First-principles data

Task: estimate the HSE06+D3(BJ) result for a near-interface O dangling bond back-bonded to three Hf for amorphous HfO2 on monolayer MoS2 (1.4 Å into the amorphous HfO2 from interface 2, total charge 0, reaction: O-H + H′2 → O-H′ + HH′) (remark: one path at one site in one model; more than one step, with one saddle converged; not checked against measurements).
Answer: transition state (TS) energy with the non-interacting neutral passivated defect and H2 gas molecule as the reference 1.22 eV

Task: estimate the HSE06+D3(BJ) result for an O(Hf)2 dangling-bond defect near the a-HfO2/ML-WSe2 interface (1.2 Å into the amorphous HfO2 from interface 2, total charge 0, reaction: O-H + H′2 → O-H′ + HH′) (remark: one path at one site in one model; an end point may not be fully relaxed; more than one step, with one saddle converged; not checked against measurements).
Answer: transition state (TS) energy with the non-interacting neutral passivated defect and H2 gas molecule as the reference 1.17 eV

Q: What does HISS give for an N-Si2 dangling bond near the polar Al0.25Ga0.75N/Si3N4 interfaces (4.8 Å into the amorphous Si3N4 from interface 2, the N face, (000-1), of Al0.25Ga0.75N against Si3N4, total charge 0, reaction: N-H + H′2 → N-H′ + HH′) (remark: one path at one site in one model; more than one step, with one saddle converged; HSE06 and r2SCAN have different tops; not checked against measurements)?
A: The transition state (TS) energy with the non-interacting neutral passivated defect and H2 gas molecule as the reference is 1.62 eV.